| compound | symmetry | case | theory | remark | result | experimental value |
|---|---|---|---|---|---|---|
| tetragonal ordered Sn<sub>0.25</sub>Si<sub>0.75</sub>O<sub>2</sub> | #115 | - | revPBE+D3 | - | calculated electronic band gap 3.78 eV | - |
| rhombohedral SnSb<sub>7</sub> | #160 | uniaxially strained by +1% along [11-20], zero transverse strain | DFT-LDA | - | electronic density of states near the Fermi level (within about 0.2 eV) 0.332 states/eV per atom; elastic strain energy 0.764 meV/atom; uniaxial stress (+ tensile, − compressive) 0.838 GPa | - |
| hexagonal MoReTe<sub>4</sub> | #187 | - | rVV10 | - | density of states at the Fermi energy 0.659 states/eV per atom; spin polarization near E<sub>F</sub> 27.08 %; maximum atom-resolved spin moment 0.429 Bohr magnetons | - |
| PbZn2S2Se | P3m1 | on the lattice of HgZn2S2Se | DFT (PBE) | - | mean distance to the closest neighbouring atom 2.463 Å; mean Pb-site bond distance (CN = 4) 2.818 Å | - |
| orthorhombic CsYCdSe<sub>3</sub> | #63 | under biaxial strain of +2% in the (010) plane, other dimensions fixed | DFT (PBE) | - | mean distance to the closest neighbouring atom 2.882 Å; minimum first-shell coordination distance d<sub>min</sub> of Cd 2.636 Å; longest Cd bond length in the first coordination shell 2.713 Å | - |
| GeBi2Sb2Se7 | P3m1 | -1% biaxial strain in the (0001) plane | DFT-LDA | - | mean atomic volume 25.2 Å^3/atom | - |
| cubic aluminum | #229 | P = 2 GPa | PET-MAD-S 1.6 (machine-learned potential) | - | single-crystal elastic constant C11 65.72 GPa; single-crystal elastic constant C12 107.2 GPa; single-crystal elastic constant C44 61.26 GPa | - |
| C | Fd-3m | - | DFT-LDA | - | Voigt–Reuss–Hill shear modulus 539.4 GPa; Young's modulus (Voigt–Reuss–Hill average) 1167 GPa; single-crystal elastic constant C11 1098 GPa; single-crystal elastic constant C12 149.7 GPa; single-crystal elastic constant C44 588.0 GPa | shear modulus 532.23 GPa (cubic, 298 K), Young's modulus 1140 GPa (diamond, approximate), C11 1076 GPa (diamond, single crystal, 298 K, adiabatic), C12 124 GPa (diamond, single crystal, 298 K), C44 577.4 GPa (diamond, single crystal, Brillouin scattering) |
| rhombohedral Ni<sub>3</sub>Pt | #166 | - | MACE-MPA-0 (machine-learned potential) | - | mean atomic volume 12.4 Å^3/atom | - |
| orthorhombic HfTi<sub>2</sub>VO<sub>8</sub> | #65 | - | SCAN | - | maximum atom-resolved spin moment 0.946 Bohr magnetons | - |
| orthorhombic ordered Zr<sub>0.125</sub>Ti<sub>0.875</sub>Si | #38 | - | r2SCAN+rVV10 | - | electronic density of states near the Fermi level (within about 0.4 eV) 0.520 states/eV per atom | - |
| tetragonal Rb<sub>2</sub>CaH<sub>4</sub> | #139 | - | WC | - | lowest optical-branch frequency at the BZ center (negative for an imaginary mode) 60.43 cm⁻¹ | - |
| tetragonal Fe<sub>3</sub>Co<sub>2</sub>Pt | #123 | - | DFT (PBEsol) | - | mean atomic volume 11.8 Å^3/atom | - |
| KNbS3 | R3m | - | DFT (PBE) | - | single-crystal elastic constant C44 2.32 GPa | - |
| cubic VPb<sub>3</sub> | #223 | - | SevenNet-l3i5 (machine-learned potential) | without LO-TO splitting | highest optical phonon frequency at Γ 136 cm⁻¹ | - |
| ordered In<sub>0.5</sub>Ga<sub>0.5</sub>S | - | 2D slab | HSE03 | doubtful | VBM depth below vacuum 6.98 eV | - |